Relaxed structures from a DFT study of interstitial O near the interface of SiO2 on Si0.75Ge0.25(001) strained to Si

They can include metastable forms and reference structures, such as a clean host or a free molecule. Learned potentials proposed many of the starting structures, and made any amorphous part.

A periodic cell (Ge40H12O139Si226), relaxed in HSE06:
417
Lattice="10.8886 10.8886 0 -10.8886 10.8886 0 0.5327 0.1803 30.2467" pbc="T T T"
O -8.062 8.192 0.179
O 2.827 8.189 0.173
O -2.553 2.707 0.275
O -2.556 13.596 0.273
Si 1.67 7.094 0.61
Si -6.941 9.313 0.648
Si 3.945 9.312 0.645
Si -6.472 15.012 0.641
Si 4.418 15.014 0.646
Si 1.671 17.985 0.616
Si -9.595 12.155 0.722
Si 1.291 12.152 0.718
Si -3.422 7.372 0.783
Si -1.732 9.106 0.757
Si -3.633 12.451 0.774
Si 7.258 12.453 0.778
Si -3.423 18.26 0.78
Si -1.732 19.996 0.755
Si -1.435 3.775 0.851
Si -1.437 14.661 0.854
Si 2.832 5.419 1.861
Si 2.831 16.307 1.864
Si -2.56 5.516 1.987
Si -5.296 8.197 1.957
Si 0.102 8.198 1.975
Si 5.592 8.197 1.953
Si -8.059 10.914 1.988
Si 2.827 10.912 1.984
Si -2.562 16.404 1.986
Si 0.1 19.088 1.978
Si -2.588 10.846 2.104
Si 8.301 10.846 2.105
Si -5.206 13.65 2.057
Si 5.684 13.651 2.061
Si 0.066 2.605 2.183
Si 0.063 13.487 2.182
Si 1.518 4.066 3.32
Si -6.676 6.777 3.271
Si 4.212 6.777 3.268
Si -6.673 12.29 3.328
Si 4.213 12.285 3.323
Si 1.515 14.95 3.318
Si -3.888 4.143 3.403
Si -1.181 6.803 3.381
Si -9.413 9.543 3.353
Si -4.025 9.546 3.412
Si 1.476 9.541 3.351
Si 6.862 9.545 3.41
Si -3.89 15.03 3.401
Si -1.185 17.69 3.381
Si -1.269 12.167 3.521
Si 9.623 12.169 3.519
Si -8.015 8.165 4.665
Si -2.584 8.182 4.715
Si 2.874 8.164 4.664
Si -8.008 13.642 4.719
Si 2.877 13.635 4.714
Ge -5.35 16.333 4.746
Ge 5.541 16.333 4.748
Si -2.59 19.068 4.714
Si -2.575 2.75 4.782
Ge 0.152 5.405 4.757
Ge 0.128 10.815 4.839
Ge -5.374 10.91 4.786
Ge 5.511 10.906 4.783
Si -2.577 13.638 4.782
Ge 0.147 16.29 4.754
Ge 0.128 21.706 4.841
Ge -3.938 6.835 6.149
Ge 1.541 6.823 6.135
Si -6.727 9.499 6.135
Si 4.159 9.497 6.137
Si 4.194 14.956 6.145
Ge 1.537 17.707 6.13
Si -1.218 4.056 6.171
Si -1.271 9.474 6.189
Ge -9.368 12.277 6.154
Ge -3.957 12.292 6.179
Ge 1.518 12.274 6.155
Ge 6.929 12.29 6.172
Si -1.223 14.943 6.173
Si -6.692 14.965 6.155
Ge -3.944 17.721 6.15
Si -1.277 20.361 6.184
Si -2.574 5.421 7.519
Si 2.875 5.437 7.545
Si 0.118 8.149 7.53
Si -5.343 8.193 7.525
Si 5.539 8.189 7.53
Si -8.038 10.864 7.529
Si -2.59 10.877 7.544
Si 2.847 10.86 7.532
Si 8.289 10.874 7.54
Si -5.341 13.643 7.549
Si 5.545 13.64 7.542
Si -2.583 16.306 7.52
Si 2.87 16.312 7.532
Si 0.11 19.031 7.522
Si 0.124 2.723 7.556
Si 0.12 13.609 7.558
Si 1.516 4.061 8.891
Si -1.232 6.788 8.877
Si 4.201 6.825 8.913
Si -3.966 9.53 8.889
Si 1.483 9.501 8.886
Si 6.913 9.527 8.89
Si -6.704 12.266 8.864
Si -1.257 12.256 8.915
Si 4.181 12.266 8.86
Si 9.627 12.254 8.9
Si 1.51 14.947 8.89
Si -3.938 14.963 8.898
Si 6.951 14.962 8.881
Si -1.243 17.675 8.874
Si 4.205 17.698 8.882
Si 1.477 20.386 8.867
Si -2.59 8.155 10.215
Si -2.603 19.038 10.216
Si 2.841 19.051 10.239
Ge 0.128 5.407 10.271
Si 2.846 8.188 10.286
Ge -5.355 10.914 10.262
Ge 0.109 10.855 10.285
Ge 5.519 10.908 10.262
Si -8.009 13.617 10.267
Si -2.6 13.625 10.298
Si 2.878 13.616 10.265
Si 8.288 13.626 10.279
Ge -5.318 16.318 10.292
Ge 0.108 16.288 10.267
Ge 5.579 16.321 10.273
Ge 0.097 21.735 10.264
Si -6.721 9.519 11.614
Si -1.289 9.47 11.635
Si 9.592 9.466 11.626
Ge -9.37 12.237 11.648
Si -1.245 4.062 11.673
Ge -3.91 6.82 11.684
Ge 1.523 6.779 11.702
Si 4.159 9.566 11.677
Ge -4.012 12.311 11.724
Ge 1.531 12.25 11.675
Ge 6.88 12.303 11.697
Si -6.674 14.941 11.693
Si -1.248 14.952 11.698
Si 4.219 14.951 11.67
Ge -3.919 17.712 11.697
Ge 1.509 17.673 11.67
Si 0.123 2.701 13.001
Si 0.045 8.108 13.012
Si -5.338 8.227 12.973
Si 5.543 8.231 12.995
Si -8.053 10.815 13.039
Si -2.662 10.815 12.979
Si 8.214 10.81 12.965
Si 0.143 13.607 13.03
Si 0.033 18.987 12.998
Si -2.553 5.423 13.084
Si 2.921 5.401 13.097
Si 2.852 10.895 13.136
Si -2.581 16.302 13.102
Si 2.915 16.306 13.054
Si -5.392 13.658 13.193
Si 5.521 13.672 13.154
Si -1.283 12.183 14.232
Si 9.59 12.172 14.216
Si 1.411 9.435 14.328
Si 4.265 17.767 14.346
Si 1.412 20.307 14.302
Si 1.508 4.014 14.377
Si 4.272 6.889 14.39
Si -4.015 9.516 14.407
Si 6.878 9.523 14.416
Si 1.553 14.935 14.389
Si -1.255 6.803 14.488
Si -6.761 12.165 14.46
Si 6.967 15.022 14.482
Si -3.957 15.051 14.536
Si -1.252 17.68 14.478
Si 4.173 12.305 14.552
Si -0.008 10.767 15.588
Si 10.908 10.786 15.555
Si 2.805 8.157 15.708
Si 8.363 13.533 15.668
Si -2.52 13.553 15.662
Si 2.813 19.04 15.678
Si 2.868 2.716 15.831
Ge 0.194 5.4 15.785
Ge -5.119 5.749 15.829
Si -2.637 8.221 15.798
Si 8.322 8.264 15.784
Ge 0.208 16.302 15.788
Ge 5.856 5.897 15.9
Ge -5.32 10.901 15.876
Ge 5.583 10.917 15.891
Si 3.01 13.856 15.934
O 1.045 0.983 16.242
O -6.698 14.477 16.199
O 1.061 11.772 16.316
Si -0.817 14.512 16.942
Si -0.861 3.644 16.962
Si 1.8 6.561 17.1
Si -6.935 9.607 17.08
Si 3.978 9.606 17.093
Si -1.515 9.786 17.081
Si 9.455 9.799 17.075
Si -3.621 12.096 17.105
Si 7.301 12.059 17.134
Si 4.203 15.489 17.061
Si 1.821 17.464 17.095
Si 4.376 4.8 17.258
Si 0.757 2.051 17.443
O 2.269 2.651 17.397
Si 0.799 12.909 17.439
O 2.307 13.521 17.435
Ge -3.969 7.192 17.503
Ge 7.05 7.279 17.549
O 2.987 5.565 17.637
O -2.564 10.942 17.625
O 8.386 10.926 17.627
O 3.025 16.492 17.625
H -7.881 10.543 17.747
H 3.052 10.531 17.801
H -1.325 4.031 18.303
H -1.257 14.9 18.292
O 5.016 14.867 18.324
O 1.068 7.225 18.392
O -0.927 8.988 18.391
O 6.818 12.927 18.428
O -4.141 13.016 18.351
O 1.132 18.137 18.405
O -0.868 19.875 18.383
Si -5.571 8.579 18.623
Si 5.385 8.612 18.624
O -5.811 15.123 18.596
O 0.298 1.226 18.753
O 0.296 12.15 18.775
Si -0.275 7.703 19.142
Si 6.312 14.309 19.097
O -3.361 4.5 19.16
O -1.315 6.449 19.192
Si -4.509 14.361 19.169
O -3.248 15.387 19.22
O -1.234 17.339 19.225
Si -0.212 18.604 19.153
Si -2.891 6.048 19.388
Si -2.808 16.948 19.424
O -4.995 9.88 19.462
O 5.934 9.922 19.46
O -6.133 7.548 19.775
O 4.807 7.578 19.769
Si 0.066 1.29 20.35
Si 0.025 12.167 20.361
O 0.162 8.187 20.62
O -4.925 13.922 20.649
O 5.825 14.012 20.591
O 0.21 19.098 20.631
O -1.561 12.102 20.734
O 0.752 2.657 20.831
O 9.377 12.151 20.758
O 0.66 13.533 20.907
O -3.138 6.345 20.978
Si -5.257 10.419 20.97
Si 5.661 10.458 20.965
O -10.153 10.838 20.974
O 0.701 10.819 20.966
O 4.642 11.703 21.046
O -3.081 17.256 21.007
O -6.247 11.687 21.069
O -7.552 13.925 21.21
O 3.246 13.886 21.25
Si -6.317 7.681 21.383
Si 4.615 7.708 21.377
Si -6.126 13.246 21.484
Si 4.704 13.263 21.469
O 1.647 5.01 21.613
Si 0.05 9.473 21.591
O -3.844 10.893 21.561
O 7.067 10.964 21.551
Si 0.072 20.384 21.595
O 3.091 7.307 21.729
O 1.585 15.884 21.657
O 3.049 18.171 21.737
Si 1.851 3.393 21.75
O -5.948 9.206 21.797
O 4.991 9.232 21.793
O 9.377 9.764 21.818
Si -2.296 11.161 21.843
Si 8.622 11.194 21.839
Si 1.773 14.266 21.806
O -1.527 9.74 21.853
O -5.355 6.689 22.207
O 5.57 6.711 22.2
Si -3.858 6.13 22.417
Si -3.829 17.035 22.432
Si 2.369 6.116 22.547
Si 2.326 16.992 22.57
O -3.89 4.574 22.879
O -3.882 15.478 22.893
O 0.788 9.187 22.987
O -5.667 13.452 23.022
O 5.207 13.455 22.994
O 0.783 20.099 23.005
O 1.577 2.84 23.239
O -2.168 11.861 23.283
O 8.753 11.854 23.298
O 1.515 13.733 23.304
O 3.496 5.288 23.358
O 3.462 16.169 23.372
O 1.358 6.73 23.637
O -3.162 6.98 23.606
O -3.142 17.884 23.625
O 1.331 17.63 23.66
Si -4.669 14.423 23.85
Si 6.207 14.411 23.834
H 2 3.247 23.999
H 1.964 14.139 24.049
Si 0.678 8.093 24.166
Si 0.677 19.007 24.185
O -0.85 7.767 24.487
O -0.85 18.704 24.53
Si -2.798 12.117 24.737
Si 8.091 12.109 24.738
O -3.668 13.479 24.69
O 7.204 13.459 24.67
Si 3.927 5.141 24.895
Si -2.287 7.247 24.94
O -5.541 15.277 24.912
O 5.339 15.267 24.899
Si 3.921 16.024 24.901
Si -2.278 18.146 24.965
O -3.707 10.832 25.169
O 7.188 10.819 25.165
O 2.75 4.225 25.541
O 1.381 8.656 25.486
O 1.405 19.568 25.492
O 4.047 6.59 25.578
O 2.75 15.109 25.558
O 4.051 17.471 25.585
O -1.561 12.347 25.748
O -2.142 5.852 25.763
O 9.314 12.35 25.762
O -2.122 16.74 25.766
O -2.916 8.403 25.894
O 7.959 8.391 25.928
O -5.435 8.832 25.963
O 5.444 8.84 25.971
H -8.033 10.648 26.132
H 2.831 10.632 26.103
Si -4.001 9.578 26.16
Si 6.883 9.577 26.169
O 0.763 2.7 26.385
O 0.764 13.588 26.401
Si -6.339 7.675 26.669
Si 4.541 7.678 26.669
Si -8.725 9.474 26.674
Si 2.144 9.461 26.659
Si 2.034 3.585 26.84
Si -0.727 2.254 26.876
Si -0.73 13.139 26.875
Si 2.035 14.471 26.857
O -1.515 3.635 27.217
Si -1.908 5.212 27.231
O -1.522 14.518 27.218
Si -1.906 16.097 27.234
O -7.631 8.426 27.292
O 3.243 8.424 27.286
O -7.768 13.536 27.574
O 3.12 13.531 27.588
O -3.973 10.201 27.661
O 6.916 10.209 27.665
O -5.586 15.051 27.665
O 5.299 15.055 27.667
O 1.614 4.794 27.812
O -5.488 6.846 27.781
O 5.39 6.844 27.779
O 1.076 9.966 27.767
O 1.62 15.682 27.827
O 1.091 20.86 27.781
O -0.704 6.048 27.949
O -5.531 12.349 28.001
O 5.363 12.355 28.004
O -3.285 16.273 28.049
O -0.704 16.93 27.958
O -0.53 1.203 28.1
O -3.282 5.378 28.056
O -0.544 12.085 28.099
Si -6.323 13.731 28.262
Si 4.567 13.733 28.268
Si -4.863 16.348 28.337
Si 6.028 16.349 28.341
Si -4.737 11.137 28.737
Si 6.151 11.142 28.742
Si 0.583 5.541 28.799
Si 0.131 10.778 28.796
Si 11.025 10.782 28.802
Si 0.584 16.429 28.809
O -0.967 9.758 29.426
O 9.923 9.761 29.425
O 1.399 6.729 29.525
O 1.397 17.621 29.532
H -3.171 7.312 29.598
O -5.775 10.208 29.563
O 5.11 10.211 29.562
H -3.17 18.2 29.594
O -3.667 11.842 29.711
O 7.221 11.842 29.718
O -6.487 14.043 29.842
O 4.405 14.044 29.848
O 0.028 4.471 29.864
O 0.032 15.358 29.873
O -5.107 16.261 29.943
O 5.783 16.262 29.947
H 2.381 2.384 29.993
H 2.382 13.278 29.999
O -9.927 11.244 30.106
O 0.968 11.243 30.092

A periodic cell (Ge40H12O139Si226, charge -1, net moment 1 μB), relaxed in HSE06:
417
Lattice="10.8886 10.8886 0 -10.8886 10.8886 0 0.5327 0.1803 30.2467" pbc="T T T"
O -8.064 8.195 0.17
O 2.827 8.195 0.169
O -2.556 2.709 0.274
O -2.557 13.599 0.274
Si 1.669 7.102 0.609
Si -6.944 9.317 0.643
Si 3.952 9.315 0.636
Si -6.464 15.019 0.639
Si 4.417 15.012 0.637
Si 1.669 17.987 0.606
Si -9.596 12.159 0.717
Si 1.288 12.162 0.717
Si -3.422 7.374 0.786
Si -1.73 9.11 0.757
Si 7.257 12.45 0.771
Si -3.632 12.452 0.775
Si -3.42 18.265 0.786
Si -1.728 19.999 0.76
Si -1.442 3.778 0.857
Si -1.442 14.669 0.852
Si 2.834 5.423 1.857
Si 2.831 16.31 1.857
Si -2.564 5.518 1.994
Si -5.298 8.202 1.955
Si 0.103 8.203 1.978
Si 5.592 8.202 1.956
Si -8.063 10.916 1.987
Si 2.83 10.918 1.976
Si -2.562 16.408 1.993
Si 0.104 19.088 1.978
Si -2.585 10.85 2.105
Si 8.302 10.85 2.106
Si -5.204 13.654 2.058
Si 5.684 13.652 2.054
Si 0.063 2.605 2.183
Si 0.063 13.5 2.181
Si 1.519 4.068 3.317
Si -6.678 6.779 3.269
Si 4.213 6.781 3.269
Si -6.673 12.292 3.326
Si 4.215 12.291 3.323
Si 1.517 14.959 3.318
Si -3.892 4.141 3.406
Si -1.181 6.806 3.384
Si -9.412 9.543 3.356
Si 1.48 9.549 3.35
Si -4.025 9.55 3.411
Si 6.864 9.55 3.414
Si -3.888 15.032 3.406
Si -1.18 17.694 3.385
Si -1.264 12.173 3.52
Si 9.622 12.171 3.524
Si -8.013 8.166 4.67
Si -2.585 8.186 4.716
Si 2.877 8.171 4.667
Si -8.007 13.645 4.718
Si 2.88 13.644 4.714
Ge -5.348 16.337 4.748
Si -2.585 19.073 4.718
Si -2.576 2.752 4.788
Ge 0.154 5.408 4.757
Ge 0.133 10.823 4.84
Ge -5.372 10.913 4.786
Ge 5.515 10.914 4.787
Si -2.572 13.642 4.787
Ge 0.154 16.297 4.761
Ge 5.536 16.334 4.75
Ge 0.128 21.707 4.844
Ge -3.941 6.837 6.147
Ge 1.542 6.827 6.137
Si -6.723 9.502 6.138
Si 4.164 9.504 6.14
Ge 1.541 17.712 6.143
Si -1.217 4.06 6.174
Si -1.27 9.48 6.188
Ge -9.366 12.279 6.155
Ge -3.953 12.294 6.181
Ge 1.525 12.283 6.156
Ge 6.932 12.293 6.186
Si -1.216 14.947 6.177
Si -6.69 14.967 6.156
Si 4.191 14.963 6.158
Ge -3.939 17.725 6.153
Si -1.273 20.363 6.195
Si -2.578 5.426 7.517
Si 2.879 5.441 7.546
Si -5.341 8.196 7.53
Si 0.118 8.154 7.531
Si 5.546 8.196 7.532
Si -8.034 10.867 7.532
Si 2.853 10.871 7.534
Si -2.574 16.312 7.523
Si 0.116 19.037 7.538
Si 0.128 2.726 7.558
Si -2.587 10.881 7.55
Si 8.297 10.877 7.554
Si -5.336 13.647 7.551
Si 0.129 13.615 7.562
Si 5.543 13.644 7.555
Si 2.873 16.321 7.555
Si 1.52 4.064 8.891
Si -1.24 6.795 8.875
Si 4.208 6.832 8.909
Si -3.964 9.53 8.895
Si 1.483 9.514 8.88
Si 6.921 9.526 8.903
Si -6.699 12.268 8.866
Si -1.248 12.261 8.917
Si 4.187 12.264 8.88
Si 9.639 12.259 8.913
Si 1.512 14.948 8.909
Si -3.929 14.966 8.896
Si 6.951 14.971 8.889
Si -1.237 17.675 8.887
Si 4.208 17.717 8.905
Si 1.486 20.395 8.881
Si -2.588 8.161 10.229
Si -2.595 19.038 10.233
Ge 0.116 5.408 10.258
Si 2.849 8.203 10.27
Ge -5.356 10.911 10.266
Ge 0.111 10.858 10.293
Ge 5.528 10.901 10.284
Si -8.001 13.621 10.269
Si -2.586 13.63 10.297
Si 2.88 13.612 10.286
Si 8.289 13.631 10.281
Ge -5.305 16.326 10.285
Ge 0.109 16.289 10.289
Ge 5.587 16.336 10.287
Si 2.849 19.077 10.273
Ge 0.117 21.747 10.285
Si 9.608 9.47 11.634
Si -1.247 4.066 11.674
Ge -3.909 6.838 11.71
Ge 1.507 6.802 11.658
Si -1.288 9.478 11.651
Si 4.164 9.55 11.693
Si -6.722 9.559 11.663
Ge 1.531 12.24 11.698
Ge -9.348 12.251 11.676
Ge -3.992 12.302 11.706
Ge 6.898 12.302 11.71
Si -1.249 14.95 11.722
Si -6.659 14.95 11.681
Si 4.226 14.959 11.677
Ge -3.913 17.705 11.713
Ge 1.513 17.68 11.685
Si 0.127 2.716 13.007
Si 2.909 5.438 13.028
Si 0.054 8.11 13.015
Si 5.541 8.207 13.019
Si -5.334 8.253 13.005
Si -2.661 10.821 12.999
Si 8.242 10.814 12.982
Si 0.044 18.998 13.017
Si -2.544 5.428 13.095
Si -8.019 10.886 13.122
Si 0.139 13.596 13.053
Si -2.582 16.299 13.135
Si 2.923 16.312 13.064
Si 2.857 10.875 13.155
Si -5.344 13.668 13.16
Si 5.533 13.678 13.154
Si 9.626 12.174 14.242
Si 1.532 4.074 14.326
Si -1.289 12.179 14.27
Si 1.427 20.326 14.317
Si 4.246 6.841 14.386
Si 1.431 9.397 14.359
Si 6.889 9.516 14.406
Si -4.024 9.551 14.448
Si 1.557 14.936 14.391
Si 4.263 17.78 14.363
Si -1.235 6.803 14.498
Si -6.679 12.28 14.532
Si 4.18 12.311 14.544
Si 6.977 15.024 14.49
Si -1.257 17.693 14.495
Si -3.948 15.004 14.556
Si 0.009 10.749 15.594
Si 10.915 10.763 15.6
Si 2.828 8.108 15.748
Si -2.523 13.527 15.733
Si 8.381 13.536 15.671
Si 2.814 19.054 15.704
Si 3.032 3.002 15.77
Ge 0.234 5.409 15.794
Ge -5.114 5.753 15.831
Si -2.625 8.223 15.796
Si 8.239 8.204 15.807
Ge 0.21 16.3 15.784
Ge 5.644 5.659 15.909
Ge 5.595 10.922 15.865
Si 3.019 13.858 15.934
Ge -5.285 10.965 15.961
O -9.797 11.757 16.343
O 1.078 11.768 16.3
Si -0.804 3.621 16.933
Si -0.796 14.514 16.958
Si -6.924 9.627 17.092
Si 3.992 9.626 17.069
Si 9.403 9.75 17.064
Si -1.479 9.758 17.093
Si 7.304 12.057 17.122
Si 4.202 15.497 17.06
Si 1.808 17.464 17.102
Si 1.856 6.494 17.175
O 2.35 2.747 17.269
Si -3.574 12.103 17.271
Si 0.87 2.074 17.401
Si 0.813 12.901 17.43
O 2.325 13.508 17.432
Ge 6.92 7.14 17.507
Ge -3.953 7.189 17.499
O 8.381 10.922 17.618
O 3.021 16.495 17.626
H 3.044 10.56 17.735
O -2.516 10.893 17.655
Si 4.483 4.824 17.763
O 2.973 5.472 17.8
H -7.873 10.522 17.805
O -5.926 14.136 17.835
H -1.248 4 18.285
H -1.171 14.907 18.323
O 5.018 14.876 18.323
O 1.092 7.188 18.43
O -0.89 8.946 18.391
O 6.799 12.917 18.413
O 1.085 18.101 18.41
O -0.894 19.859 18.376
Si -5.557 8.573 18.616
Si 5.356 8.611 18.614
O -3.935 12.939 18.58
O 0.442 1.374 18.796
O 0.316 12.132 18.764
Si -4.689 14.421 19.033
O -3.343 4.479 19.132
O 5.363 5.146 19.083
Si 6.316 14.305 19.082
O -3.207 15.259 19.1
Si -0.281 18.559 19.138
O -1.302 6.415 19.192
Si -0.258 7.665 19.158
O -1.315 17.315 19.165
Si -2.888 16.828 19.345
Si -2.881 6.027 19.374
O -4.966 9.856 19.464
O 5.979 9.89 19.46
O -6.127 7.534 19.762
O 4.616 7.707 19.757
Si 0.029 12.143 20.349
Si 0.051 1.306 20.356
O -5.129 13.973 20.537
O 0.154 8.148 20.643
O 5.837 14.018 20.582
O 0.146 19.06 20.618
O -1.55 12.084 20.731
O 9.339 12.103 20.675
Si 5.655 10.448 20.949
O -10.193 10.817 20.937
O 0.675 13.501 20.904
O -3.135 17.177 20.934
O 0.602 2.662 21.002
O -3.141 6.319 20.964
Si -5.261 10.421 20.958
O 0.698 10.787 20.951
O -6.283 11.656 21.041
O 4.641 11.705 20.986
O 3.256 13.89 21.236
O -7.692 13.828 21.254
Si -6.313 7.674 21.368
Si 4.553 7.74 21.369
Si -6.208 13.232 21.427
Si 4.711 13.254 21.441
Si 0.035 9.452 21.587
O -3.858 10.903 21.572
O 7.041 10.975 21.565
O 1.581 15.869 21.646
Si 0.035 20.363 21.562
O 1.61 5.009 21.658
O 3.052 18.157 21.718
Si 1.765 3.387 21.841
O 3.044 7.333 21.78
O -5.942 9.194 21.786
O 4.967 9.255 21.807
O -1.546 9.717 21.825
O 9.346 9.753 21.815
Si -2.302 11.148 21.825
Si 8.604 11.188 21.805
Si 1.78 14.251 21.794
O 5.537 6.735 22.148
O -5.355 6.679 22.198
Si -3.861 6.117 22.403
Si -3.88 17.003 22.355
Si 2.343 6.119 22.576
Si 2.326 16.981 22.551
O -3.948 15.457 22.846
O -3.897 4.563 22.872
O 0.762 9.182 22.995
O -5.709 13.425 22.965
O 5.213 13.429 22.971
O 0.764 20.081 22.969
O -2.145 11.82 23.279
O 8.765 11.876 23.255
O 1.535 13.72 23.296
O 1.514 2.903 23.358
O 3.484 5.293 23.368
O 3.459 16.154 23.357
O -3.158 6.966 23.593
O 1.338 17.622 23.647
O -3.17 17.836 23.565
O 1.339 6.725 23.684
Si -4.713 14.387 23.792
Si 6.202 14.391 23.816
H 1.973 14.142 24.038
H 1.987 3.316 24.084
Si 0.651 18.992 24.148
Si 0.661 8.099 24.18
O -0.867 7.782 24.514
O -0.877 18.667 24.467
O -3.693 13.45 24.626
Si -2.808 12.105 24.711
Si 8.108 12.109 24.702
O 7.205 13.449 24.656
Si 3.934 5.133 24.895
Si -2.302 7.238 24.936
O -5.563 15.222 24.895
O 5.327 15.235 24.886
Si 3.919 16.011 24.883
Si -2.309 18.116 24.899
O 7.215 10.813 25.136
O -3.71 10.821 25.165
O 1.366 8.679 25.494
O 1.349 19.561 25.472
O 2.744 4.248 25.566
O 4.086 6.579 25.579
O 2.742 15.112 25.555
O 4.067 17.46 25.562
O -1.584 12.359 25.739
O 9.332 12.356 25.728
O -2.141 16.728 25.737
O -2.15 5.84 25.755
O -2.953 8.379 25.895
O 7.94 8.369 25.869
O -5.461 8.843 25.97
O 5.438 8.857 25.968
Si 6.892 9.574 26.138
H -8.054 10.62 26.101
H 2.843 10.635 26.115
Si -4.016 9.573 26.156
O 0.766 2.708 26.409
O 0.758 13.586 26.397
Si -8.757 9.454 26.646
Si -6.355 7.668 26.655
Si 4.551 7.682 26.664
Si 2.147 9.466 26.663
Si -0.731 2.251 26.863
Si 2.038 3.591 26.858
Si -0.741 13.14 26.862
Si 2.031 14.466 26.851
O -1.53 3.626 27.213
Si -1.914 5.205 27.223
O -1.526 14.522 27.211
Si -1.908 16.103 27.209
O -7.668 8.397 27.262
O 3.242 8.415 27.276
O 6.933 10.211 27.637
O -7.758 13.538 27.578
O 3.122 13.525 27.577
O -3.977 10.198 27.659
O 5.303 15.049 27.66
O -5.579 15.065 27.664
O 1.625 4.791 27.843
O -5.506 6.843 27.773
O 5.4 6.862 27.787
O 1.091 9.974 27.783
O 1.621 15.671 27.833
O 1.077 20.853 27.767
O -0.704 6.038 27.938
O -0.697 16.934 27.925
O 5.365 12.348 27.998
O -5.516 12.36 27.999
O -3.277 16.287 28.042
O -3.286 5.386 28.05
O -0.554 12.082 28.084
O 10.337 12.08 28.084
Si -6.311 13.74 28.259
Si 4.569 13.727 28.258
Si 6.023 16.349 28.332
Si -4.854 16.362 28.335
Si -4.735 11.139 28.734
Si 6.165 11.133 28.723
Si 0.577 5.545 28.805
Si 0.128 10.785 28.795
Si 11.02 10.781 28.79
Si 0.578 16.433 28.795
O -0.966 9.76 29.425
O 9.926 9.762 29.429
O 1.385 6.742 29.529
O 5.129 10.197 29.547
O 1.391 17.624 29.523
H -3.168 7.31 29.6
O -5.781 10.216 29.559
H -3.163 18.203 29.6
O -3.663 11.835 29.714
O 7.229 11.836 29.706
O -6.475 14.05 29.84
O 4.408 14.04 29.84
O 0.018 4.484 29.874
O 0.012 15.374 29.865
O -5.095 16.268 29.942
O 5.778 16.262 29.938
H 2.392 2.4 30.006
H 2.38 13.286 29.995
O -9.92 11.259 30.081
O 0.949 11.263 30.096
